DFT results

We ran AM05 on cubic Ba$_{4}$S$_{3}$O (#215) (remark: doubtful) and found that its reciprocal of the direction-averaged inverse hole effective mass is 2.406 m0.
We ran HSE06 hybrid DFT on Ag$_{\mathrm{Sb}}^{0}$ (site 3 of 3) in tetragonal Ag$_{3}$PdSr$_{2}$Sb$_{4}$ (#115) (40-site supercell) and found that its density of states within about 0.4 eV of the Fermi energy is 0.301 states/eV per atom.